DFT results

When HfZrN2O (space group Cm, monoclinic) (+4.5% (010) biaxial strain, out-of-plane dimension fixed) is calculated with HSE06@PBE, the calculated smallest valence-to-conduction band gap at the same k-point is 3.272 eV.